Computed values

1. Cu2MnZr8(PO4)12 [P-1]: r2SCAN+U field gradient Vzz (Cu) -7.88 ×10²¹ V/m², field gradient's asymmetry (Cu) 0.45, quadrupole coupling size (Cu) 41.9 MHz, highest NQR line (Cu) 21.6 MHz, field gradient Vzz (Mn) -3.39 ×10²¹ V/m², field gradient's asymmetry (Mn) 0.08
2. FrCuCrTe3 [P21/m]: r2SCAN+rVV10 field gradient Vzz (Fr) -19.2 ×10²¹ V/m², field gradient's asymmetry (Fr) 0.67, field gradient Vzz (Cu) -2.36 ×10²¹ V/m², field gradient's asymmetry (Cu) 0.91, quadrupole coupling size (Cu) 12.6 MHz, highest NQR line (Cu) 7.09 MHz
3. intermetallic ScMgZnAl [Pmmm]: r²SCAN field gradient Vzz (Al) 1.63 ×10²¹ V/m², field gradient's asymmetry (Al) 0.73, quadrupole coupling size (Al) 5.79 MHz, highest NQR line (Al) 1.60 MHz
4. K2Nd2PaSe6 [C2/m]: r2SCAN+rVV10 field gradient Vzz (K) -1.04 ×10²¹ V/m², field gradient's asymmetry (K) 0.13, quadrupole coupling size (K) 1.51 MHz, highest NQR line (K) 0.757 MHz
5. Rb2TaI8 (rubidium tantalum iodide) [C2/m]: r2SCAN+rVV10 field gradient Vzz (Rb) -4.50 ×10²¹ V/m², field gradient's asymmetry (Rb) 0.75, quadrupole coupling size (Rb) 14.5 MHz, highest NQR line (Rb) 7.91 MHz, field gradient Vzz (Ta) 8.50 ×10²¹ V/m², field gradient's asymmetry (Ta) 0.16
6. BaCa3Pt [P-1]: r2SCAN+rVV10 field gradient Vzz (Ba) -4.17 ×10²¹ V/m², field gradient's asymmetry (Ba) 0.94, quadrupole coupling size (Ba) 23.8 MHz, highest NQR line (Ba) 13.6 MHz
7. intermetallic Y3RhPd [P-1]: r²SCAN field gradient Vzz (Rh) -10.6 ×10²¹ V/m², field gradient's asymmetry (Rh) 0.40, field gradient Vzz (Pd) -9.93 ×10²¹ V/m², field gradient's asymmetry (Pd) 0.49, quadrupole coupling size (Pd) 158 MHz, highest NQR line (Pd) 45.6 MHz
8. intermetallic Sc4RuGa3 [P4/mmm]: r²SCAN field gradient Vzz (Ru) 3.88 ×10²¹ V/m², field gradient's asymmetry (Ru) 0.00, quadrupole coupling size (Ru) 43.2 MHz, highest NQR line (Ru) 12.9 MHz
9. intermetallic NiPt3Zn2 [P4/mmm]: r²SCAN field gradient Vzz (Ni) -6.95 ×10²¹ V/m², field gradient's asymmetry (Ni) 0.00, quadrupole coupling size (Ni) 27.2 MHz, highest NQR line (Ni) 13.6 MHz, field gradient Vzz (Zn) 0.08 ×10²¹ V/m², field gradient's asymmetry (Zn) 0.00
10. Li3USn2Te6 (lithium uranium tin telluride) [C2/m]: r2SCAN+rVV10 field gradient Vzz (Sn) -0.87 ×10²¹ V/m², field gradient's asymmetry (Sn) 0.58
11. intermetallic Hf2Cu3Ga4 [Cmce]: r²SCAN field gradient Vzz (Hf) 19.2 ×10²¹ V/m², field gradient's asymmetry (Hf) 0.46, quadrupole coupling size (Hf) 1566 MHz, highest NQR line (Hf) 328 MHz
12. BaGaAsO [P63mc]: r²SCAN field gradient Vzz (O) 6.40 ×10²¹ V/m², field gradient's asymmetry (O) 0.00, quadrupole coupling size (O) 3.96 MHz, highest NQR line (O) 1.19 MHz
13. intermetallic LaSc5Ir4 [P4/mmm]: r²SCAN field gradient Vzz (La) -18.0 ×10²¹ V/m², field gradient's asymmetry (La) 0.00, quadrupole coupling size (La) 89.4 MHz, highest NQR line (La) 19.2 MHz
14. MgIn2S4 (magnesium indium sulfide) [Pnma]: r²SCAN field gradient Vzz (Mg) -0.73 ×10²¹ V/m², field gradient's asymmetry (Mg) 0.30, quadrupole coupling size (Mg) 3.51 MHz, highest NQR line (Mg) 1.04 MHz
15. intermetallic ZrAgAl [Cmcm]: r²SCAN field gradient Vzz (Zr) -8.86 ×10²¹ V/m², field gradient's asymmetry (Zr) 0.08, quadrupole coupling size (Zr) 37.7 MHz, highest NQR line (Zr) 11.3 MHz, field gradient Vzz (Ag) -3.97 ×10²¹ V/m², field gradient's asymmetry (Ag) 0.77
16. SrMg11 [I41/amd]: r²SCAN field gradient Vzz (Sr) -0.30 ×10²¹ V/m², field gradient's asymmetry (Sr) 0.00, quadrupole coupling size (Sr) 2.19 MHz, highest NQR line (Sr) 0.366 MHz
17. intermetallic Fe6NiRh5 [Immm]: r²SCAN field gradient Vzz (Ni) 1.95 ×10²¹ V/m², field gradient's asymmetry (Ni) 0.01, quadrupole coupling size (Ni) 7.63 MHz, highest NQR line (Ni) 3.82 MHz
18. intermetallic Sr2CuAg [Amm2]: r²SCAN field gradient Vzz (Cu) 2.69 ×10²¹ V/m², field gradient's asymmetry (Cu) 0.95, quadrupole coupling size (Cu) 14.3 MHz, highest NQR line (Cu) 8.15 MHz, field gradient Vzz (Ag) 6.01 ×10²¹ V/m², field gradient's asymmetry (Ag) 0.83
19. intermetallic CrMn2Co [P4/mmm]: r²SCAN field gradient Vzz (Cr) -0.85 ×10²¹ V/m², field gradient's asymmetry (Cr) 0.00, quadrupole coupling size (Cr) 3.08 MHz, highest NQR line (Cr) 1.54 MHz, field gradient Vzz (Mn) -0.61 ×10²¹ V/m², field gradient's asymmetry (Mn) 0.00
20. KBeGaBr4 (potassium beryllium gallium bromide) [P21/m]: r2SCAN+rVV10 field gradient Vzz (K) -1.08 ×10²¹ V/m², field gradient's asymmetry (K) 0.59, quadrupole coupling size (K) 1.58 MHz, highest NQR line (K) 0.834 MHz, field gradient Vzz (Be) -0.072 ×10²¹ V/m², field gradient's asymmetry (Be) 1
21. ZrTi3Sb2P2 [P3m1]: r²SCAN field gradient Vzz (Zr) -0.77 ×10²¹ V/m², field gradient's asymmetry (Zr) 0.00, quadrupole coupling size (Zr) 3.26 MHz, highest NQR line (Zr) 0.979 MHz
22. Nd3Si2O8Cl [C2/c]: r²SCAN field gradient Vzz (Si) -1.64 ×10²¹ V/m², field gradient's asymmetry (Si) 0.41, field gradient Vzz (Cl) -3.77 ×10²¹ V/m², field gradient's asymmetry (Cl) 0.28, quadrupole coupling size (Cl) 7.45 MHz, highest NQR line (Cl) 3.78 MHz
23. La2Cu2O5 (lanthanum copper oxide) [Pbam]: r²SCAN field gradient Vzz (La) 13.2 ×10²¹ V/m², field gradient's asymmetry (La) 0.28, quadrupole coupling size (La) 66.0 MHz, highest NQR line (La) 14.0 MHz, field gradient Vzz (Cu) -5.87 ×10²¹ V/m², field gradient's asymmetry (Cu) 0.18
24. MnScF7 (manganese scandium fluoride) [P21]: r2SCAN+U field gradient Vzz (Mn) -4.44 ×10²¹ V/m², field gradient's asymmetry (Mn) 0.01, quadrupole coupling size (Mn) 35.4 MHz, highest NQR line (Mn) 10.6 MHz, field gradient Vzz (Sc) 3.30 ×10²¹ V/m², field gradient's asymmetry (Sc) 0.16